{"compound": "Co-Cu-Al compound Co₃CuAl₂", "space_group": "P4mm", "system": "(110) facet, 5.9 Å film", "method": "HISS", "net magnetization [Bohr magnetons per atom]": 0.8}
{"compound": "Ni-Cu-Al compound NiCuAl", "space_group": "Cmcm", "system": "(001) facet, 7.6 Å film", "method": "HSE06", "remark": "doubtful: it includes the strain energy of another functional's geometry", "surface energy γ [J m⁻²]": 1.9}
{"compound": "Ba-Zn-Bi compound BaZn₂Bi₂", "space_group": "P-3m1", "system": "(10-11) facet, 3.6 Å film", "method": "PBEsol", "remark": "doubtful: the gap is so narrow that the bands may be crossed or inverted", "computed band-gap energy [eV]": 0.1}
{"compound": "calcium zinc oxide (CaZnO₂)", "space_group": "P3₁21", "system": "(10-10) facet, 15.7 Å film", "method": "r2SCAN+D3(BJ)", "surface energy γ [J m⁻²]": 1.3}
{"compound": "F4 Ir1 O2 Rb2", "space_group": "C2/m", "system": "(110) facet, 15.5 Å film", "method": "SevenNet-0 (machine-learned potential)", "surface energy γ [J m⁻²]": 0.2}
{"compound": "titanium iron sulfide (Ti₃FeS₆)", "space_group": "P-31c", "system": "neutral point defect V_Fe, 40-atom cell, from the pure elements", "method": "r2SCAN+rVV10", "remark": "doubtful: it includes the strain energy of another functional's geometry", "formation energy [eV]": 1.0}
{"compound": "SrRh2Zn2", "space_group": "I4/mmm", "system": "neutral Rh vacancy (4-fold site), 30-atom cell", "method": "PBEsol", "N(E) within ~0.4 eV of E_F [states/eV per atom]": 0.566}
{"compound": "Sr-Au-Sn compound SrAu₂Sn₂", "space_group": "P2₁/m", "method": "MACE-MPA-0 (machine-learned potential)", "average volume per atom [Å³/atom]": 26}